Relaxed structures from a DFT study of ZrCl4 adsorbed on GaN(0001), with three Cl for every four top Ga atoms

They can include metastable forms and reference structures, such as a clean host or a free molecule. Learned potentials proposed many of the starting structures, and made any amorphous part.

A slab (Cl13Ga48H9N48Zr), relaxed in r2SCAN+rVV10 with the first 57 atoms held:
119
Lattice="11.0056 0 0 -5.5028 9.5311 0 0 0 33" pbc="T T F"
H 1.829 0.009 5
H -0.906 1.589 5
H 1.829 3.167 5
H 7.332 3.187 5
H 4.597 4.766 5
H 7.332 6.345 5
H 1.829 6.364 5
H -0.906 7.943 5
H 1.829 9.522 5
N 7.339 0.003 6.02
N 4.586 1.589 5.954
N 10.085 1.589 6.02
N 1.836 3.18 6.02
N 7.339 3.174 6.02
N -0.917 4.766 5.954
N 4.582 4.766 6.02
N -3.667 6.357 6.02
N 1.836 6.351 6.02
N -0.921 7.943 6.02
N 4.586 7.943 5.954
N -3.667 9.528 6.02
Ga 3.708 0.068 6.603
Ga 0.917 1.589 6.639
Ga 6.341 1.589 6.603
Ga 3.708 3.109 6.603
Ga -1.795 3.245 6.603
Ga 0.838 4.766 6.603
Ga 6.42 4.766 6.639
Ga -1.795 6.286 6.603
Ga 3.708 6.422 6.603
Ga 0.917 7.943 6.639
Ga 6.341 7.943 6.603
Ga 3.708 9.463 6.603
N 3.668 0 8.56
N 9.171 0 8.56
N 0.917 1.589 8.56
N 6.42 1.589 8.56
N -1.834 3.177 8.56
N 3.668 3.177 8.56
N 0.917 4.766 8.56
N 6.42 4.766 8.56
N -1.834 6.354 8.56
N 3.668 6.354 8.56
N -4.586 7.943 8.56
N 0.917 7.943 8.56
Ga 1.834 0 9.198
Ga 7.337 0 9.198
Ga -0.917 1.589 9.198
Ga 4.586 1.589 9.198
Ga 1.834 3.177 9.198
Ga 7.337 3.177 9.198
Ga -0.917 4.766 9.198
Ga 4.586 4.766 9.198
Ga -3.668 6.354 9.198
Ga 1.834 6.354 9.198
Ga -0.917 7.943 9.198
Ga 4.586 7.943 9.198
N 1.843 0.001 11.145
N 7.312 0.018 11.129
N 4.575 1.579 11.144
N 10.085 1.58 11.144
N 1.828 3.185 11.144
N 7.363 3.198 11.148
N 4.592 4.732 11.147
N -0.903 4.761 11.144
N 1.862 6.368 11.129
N 7.306 6.366 11.148
N -0.919 7.912 11.129
N 4.582 7.957 11.145
Ga 9.137 0.001 11.782
Ga 0.917 1.589 11.778
Ga 6.41 1.626 11.775
Ga -1.804 3.178 11.818
Ga 3.654 3.151 11.818
Ga 0.935 4.795 11.781
Ga 6.42 4.765 11.815
Ga -1.86 6.327 11.773
Ga 3.705 6.343 11.773
Ga 0.918 7.943 11.754
Ga 6.404 7.968 11.819
Ga -1.817 9.501 11.781
N 9.063 0.014 13.729
N 0.916 1.59 13.704
N 6.39 1.675 13.703
N 0.983 4.853 13.726
N -1.892 6.286 13.703
N 3.757 6.334 13.701
N 0.919 7.944 13.681
N -1.792 9.43 13.727
N 3.629 3.107 13.786
N -1.753 3.178 13.788
N 6.42 4.766 13.766
N 6.378 8.011 13.792
Ga 7.222 0.042 14.34
Ga 1.927 6.433 14.336
Ga -0.893 7.825 14.336
Ga 1.869 0.046 14.391
Ga 4.566 1.502 14.446
Ga 10.108 1.537 14.393
Ga 1.78 3.186 14.393
Ga 7.382 3.204 14.404
Ga 4.586 4.712 14.406
Ga -0.831 4.792 14.446
Ga 7.294 6.378 14.397
Ga 4.515 8 14.443
Cl 6.002 0.346 16.263
Cl 10.473 0.307 16.293
Cl 2.77 0.995 16.28
Cl 0.526 3.505 16.289
Cl -0.542 6.621 16.257
Cl 2.816 7.342 16.257
Cl 7.822 3.24 16.529
Cl 4.398 4.316 16.533
Cl 7.052 6.755 16.53
Cl -1.409 4.709 19.219
Cl -2.179 8.46 19.24
Cl 5.978 5.902 19.802
Zr -2.771 6.378 20.102
Cl -2.377 6.442 22.386

A slab (Cl13Ga48H9N48Zr), relaxed in r2SCAN+rVV10 with the first 57 atoms held:
119
Lattice="11.0056 0 0 -5.5028 9.5311 0 0 0 33" pbc="T T F"
H 1.829 0.009 5
H -0.906 1.589 5
H 1.829 3.167 5
H 7.332 3.187 5
H 4.597 4.766 5
H 7.332 6.345 5
H 1.829 6.364 5
H -0.906 7.943 5
H 1.829 9.522 5
N 7.339 0.003 6.02
N 4.586 1.589 5.954
N 10.085 1.589 6.02
N 1.836 3.18 6.02
N 7.339 3.174 6.02
N -0.917 4.766 5.954
N 4.582 4.766 6.02
N -3.667 6.357 6.02
N 1.836 6.351 6.02
N -0.921 7.943 6.02
N 4.586 7.943 5.954
N -3.667 9.528 6.02
Ga 3.708 0.068 6.603
Ga 0.917 1.589 6.639
Ga 6.341 1.589 6.603
Ga 3.708 3.109 6.603
Ga -1.795 3.245 6.603
Ga 0.838 4.766 6.603
Ga 6.42 4.766 6.639
Ga -1.795 6.286 6.603
Ga 3.708 6.422 6.603
Ga 0.917 7.943 6.639
Ga 6.341 7.943 6.603
Ga 3.708 9.463 6.603
N 3.668 0 8.56
N 9.171 0 8.56
N 0.917 1.589 8.56
N 6.42 1.589 8.56
N -1.834 3.177 8.56
N 3.668 3.177 8.56
N 0.917 4.766 8.56
N 6.42 4.766 8.56
N -1.834 6.354 8.56
N 3.668 6.354 8.56
N -4.586 7.943 8.56
N 0.917 7.943 8.56
Ga 1.834 0 9.198
Ga 7.337 0 9.198
Ga -0.917 1.589 9.198
Ga 4.586 1.589 9.198
Ga 1.834 3.177 9.198
Ga 7.337 3.177 9.198
Ga -0.917 4.766 9.198
Ga 4.586 4.766 9.198
Ga -3.668 6.354 9.198
Ga 1.834 6.354 9.198
Ga -0.917 7.943 9.198
Ga 4.586 7.943 9.198
N 1.842 0 11.146
N 7.312 0.017 11.128
N 4.574 1.577 11.143
N 10.086 1.58 11.144
N 1.829 3.184 11.144
N 7.362 3.199 11.148
N 4.592 4.73 11.146
N -0.904 4.762 11.145
N 1.86 6.368 11.127
N 7.306 6.367 11.15
N -0.92 7.911 11.13
N 4.582 7.956 11.144
Ga 9.138 0.001 11.78
Ga 0.917 1.589 11.781
Ga 6.41 1.625 11.773
Ga -1.805 3.177 11.817
Ga 3.655 3.15 11.819
Ga 0.935 4.794 11.779
Ga 6.42 4.767 11.818
Ga -1.862 6.327 11.777
Ga 3.704 6.341 11.768
Ga 0.917 7.943 11.752
Ga 6.402 7.968 11.822
Ga -1.82 9.501 11.781
N 9.065 0.014 13.725
N 0.917 1.59 13.707
N 6.39 1.673 13.7
N 0.983 4.851 13.724
N -1.893 6.286 13.71
N 3.753 6.328 13.693
N 0.918 7.943 13.68
N -1.797 9.43 13.727
N 3.63 3.104 13.789
N -1.755 3.176 13.786
N 6.419 4.768 13.769
N 6.372 8.011 13.797
Ga 7.225 0.042 14.338
Ga 1.927 6.432 14.328
Ga -0.896 7.827 14.332
Ga 1.864 0.044 14.399
Ga 4.567 1.498 14.444
Ga 10.107 1.537 14.395
Ga 1.781 3.185 14.397
Ga 7.38 3.203 14.402
Ga 4.585 4.711 14.406
Ga -0.832 4.786 14.437
Ga 7.29 6.379 14.415
Ga 4.508 7.995 14.438
Cl 2.851 7.385 16.232
Cl 5.997 0.344 16.256
Cl 10.462 0.352 16.306
Cl 2.766 0.979 16.291
Cl 0.532 3.515 16.293
Cl -0.518 6.611 16.256
Cl 7.81 3.231 16.526
Cl 4.372 4.34 16.535
Cl 7.075 6.761 16.543
Cl 1.66 5.903 19.195
Cl -1.147 8.55 19.305
Cl -1.964 4.813 19.362
Zr -0.449 6.444 20.017
Cl -0.331 6.452 22.334

A slab (Cl13Ga48H9N48Zr), relaxed in r2SCAN+rVV10 with the first 57 atoms held:
119
Lattice="11.0056 0 0 -5.5028 9.5311 0 0 0 33" pbc="T T F"
H 1.829 0.009 5
H -0.906 1.589 5
H 1.829 3.167 5
H 7.332 3.187 5
H 4.597 4.766 5
H 7.332 6.345 5
H 1.829 6.364 5
H -0.906 7.943 5
H 1.829 9.522 5
N 7.339 0.003 6.02
N 4.586 1.589 5.954
N 10.085 1.589 6.02
N 1.836 3.18 6.02
N 7.339 3.174 6.02
N -0.917 4.766 5.954
N 4.582 4.766 6.02
N -3.667 6.357 6.02
N 1.836 6.351 6.02
N -0.921 7.943 6.02
N 4.586 7.943 5.954
N -3.667 9.528 6.02
Ga 3.708 0.068 6.603
Ga 0.917 1.589 6.639
Ga 6.341 1.589 6.603
Ga 3.708 3.109 6.603
Ga -1.795 3.245 6.603
Ga 0.838 4.766 6.603
Ga 6.42 4.766 6.639
Ga -1.795 6.286 6.603
Ga 3.708 6.422 6.603
Ga 0.917 7.943 6.639
Ga 6.341 7.943 6.603
Ga 3.708 9.463 6.603
N 3.668 0 8.56
N 9.171 0 8.56
N 0.917 1.589 8.56
N 6.42 1.589 8.56
N -1.834 3.177 8.56
N 3.668 3.177 8.56
N 0.917 4.766 8.56
N 6.42 4.766 8.56
N -1.834 6.354 8.56
N 3.668 6.354 8.56
N -4.586 7.943 8.56
N 0.917 7.943 8.56
Ga 1.834 0 9.198
Ga 7.337 0 9.198
Ga -0.917 1.589 9.198
Ga 4.586 1.589 9.198
Ga 1.834 3.177 9.198
Ga 7.337 3.177 9.198
Ga -0.917 4.766 9.198
Ga 4.586 4.766 9.198
Ga -3.668 6.354 9.198
Ga 1.834 6.354 9.198
Ga -0.917 7.943 9.198
Ga 4.586 7.943 9.198
N 1.844 0.002 11.145
N 7.311 0.017 11.129
N 4.575 1.579 11.144
N 10.085 1.58 11.144
N 1.829 3.185 11.144
N 7.363 3.198 11.147
N 4.591 4.733 11.147
N -0.903 4.762 11.143
N 1.862 6.368 11.129
N 7.306 6.366 11.148
N -0.918 7.912 11.129
N 4.582 7.957 11.144
Ga 9.136 0.001 11.781
Ga 0.917 1.59 11.777
Ga 6.41 1.625 11.775
Ga -1.804 3.179 11.818
Ga 3.655 3.151 11.819
Ga 0.935 4.795 11.782
Ga 6.419 4.764 11.815
Ga -1.86 6.328 11.771
Ga 3.706 6.344 11.775
Ga 0.918 7.943 11.755
Ga 6.403 7.969 11.816
Ga -1.817 9.501 11.781
N 9.063 0.013 13.727
N 0.916 1.59 13.703
N 6.392 1.674 13.704
N 0.984 4.853 13.728
N -1.892 6.287 13.701
N 3.759 6.335 13.705
N 0.917 7.942 13.683
N -1.792 9.43 13.726
N 3.63 3.107 13.789
N -1.751 3.18 13.786
N 6.42 4.764 13.766
N 6.378 8.013 13.789
Ga 7.222 0.041 14.34
Ga 1.928 6.432 14.339
Ga -0.894 7.824 14.339
Ga 1.869 0.046 14.388
Ga 4.568 1.501 14.447
Ga 10.108 1.537 14.393
Ga 1.78 3.185 14.394
Ga 7.385 3.203 14.404
Ga 4.588 4.712 14.409
Ga -0.831 4.794 14.448
Ga 7.293 6.378 14.386
Ga 4.517 8.002 14.447
Cl 5.99 0.341 16.259
Cl 10.465 0.303 16.291
Cl 2.76 0.992 16.279
Cl 0.529 3.498 16.292
Cl -0.558 6.601 16.26
Cl 2.804 7.339 16.261
Cl 7.831 3.231 16.527
Cl 4.405 4.316 16.537
Cl 7.027 6.756 16.521
Cl -2.032 8.481 19.158
Cl 5.168 7.709 19.328
Cl 7.782 4.863 19.674
Zr -3.698 7.108 20.04
Cl -3.659 7.428 22.336

A slab (Cl13Ga48H9N48Zr), relaxed in r2SCAN+rVV10 with the first 57 atoms held:
119
Lattice="11.0056 0 0 -5.5028 9.5311 0 0 0 33" pbc="T T F"
H 1.829 0.009 5
H -0.906 1.589 5
H 1.829 3.167 5
H 7.332 3.187 5
H 4.597 4.766 5
H 7.332 6.345 5
H 1.829 6.364 5
H -0.906 7.943 5
H 1.829 9.522 5
N 7.339 0.003 6.02
N 4.586 1.589 5.954
N 10.085 1.589 6.02
N 1.836 3.18 6.02
N 7.339 3.174 6.02
N -0.917 4.766 5.954
N 4.582 4.766 6.02
N -3.667 6.357 6.02
N 1.836 6.351 6.02
N -0.921 7.943 6.02
N 4.586 7.943 5.954
N -3.667 9.528 6.02
Ga 3.708 0.068 6.603
Ga 0.917 1.589 6.639
Ga 6.341 1.589 6.603
Ga 3.708 3.109 6.603
Ga -1.795 3.245 6.603
Ga 0.838 4.766 6.603
Ga 6.42 4.766 6.639
Ga -1.795 6.286 6.603
Ga 3.708 6.422 6.603
Ga 0.917 7.943 6.639
Ga 6.341 7.943 6.603
Ga 3.708 9.463 6.603
N 3.668 0 8.56
N 9.171 0 8.56
N 0.917 1.589 8.56
N 6.42 1.589 8.56
N -1.834 3.177 8.56
N 3.668 3.177 8.56
N 0.917 4.766 8.56
N 6.42 4.766 8.56
N -1.834 6.354 8.56
N 3.668 6.354 8.56
N -4.586 7.943 8.56
N 0.917 7.943 8.56
Ga 1.834 0 9.198
Ga 7.337 0 9.198
Ga -0.917 1.589 9.198
Ga 4.586 1.589 9.198
Ga 1.834 3.177 9.198
Ga 7.337 3.177 9.198
Ga -0.917 4.766 9.198
Ga 4.586 4.766 9.198
Ga -3.668 6.354 9.198
Ga 1.834 6.354 9.198
Ga -0.917 7.943 9.198
Ga 4.586 7.943 9.198
N 4.594 1.59 11.129
N 10.071 1.589 11.132
N 1.828 3.182 11.127
N 4.599 4.782 11.132
N -0.905 7.926 11.132
N -3.673 9.526 11.127
N 7.329 0 11.152
N 7.33 3.178 11.156
N -0.913 4.762 11.158
N 1.836 6.349 11.151
N -3.668 6.358 11.156
N 4.591 7.949 11.153
Ga 0.902 1.587 11.733
Ga 3.675 3.191 11.727
Ga -1.825 9.519 11.727
Ga 6.417 1.586 11.812
Ga 9.167 3.175 11.803
Ga 0.921 4.764 11.811
Ga 6.42 4.771 11.809
Ga -1.83 6.351 11.803
Ga 3.672 6.362 11.811
Ga -4.586 7.947 11.812
Ga 0.923 7.936 11.816
Ga 3.661 9.53 11.811
N 0.893 1.583 13.65
N 3.675 3.202 13.646
N -1.817 9.513 13.645
N 9.153 0.007 13.746
N 3.683 6.367 13.745
N 0.921 7.925 13.749
N 6.377 1.597 13.794
N 9.155 3.171 13.757
N 0.932 4.725 13.793
N 6.422 4.783 13.76
N -1.821 6.345 13.757
N -4.556 7.976 13.794
Ga 1.878 0.062 14.282
Ga 4.511 1.594 14.277
Ga 1.867 3.111 14.279
Ga 10.083 1.574 14.4
Ga 7.323 3.189 14.396
Ga -0.92 4.748 14.392
Ga 4.574 4.779 14.4
Ga -3.651 6.361 14.396
Ga -0.901 7.947 14.399
Ga 1.856 6.354 14.453
Ga 4.575 7.962 14.451
Ga 1.824 9.514 14.454
Cl 2.755 1.59 16.065
Cl -0.467 1.654 16.494
Cl 4.418 4.346 16.495
Cl -1.201 8.3 16.493
Cl 7.267 0.033 16.58
Cl 7.35 3.078 16.611
Cl -0.839 4.827 16.607
Cl 1.84 6.276 16.579
Cl 7.244 6.392 16.611
Cl 4.649 7.987 16.577
Zr -2.75 4.767 18.471
Cl -1.684 2.979 19.506
Cl 6.173 4.741 19.502
Cl -1.734 6.586 19.503
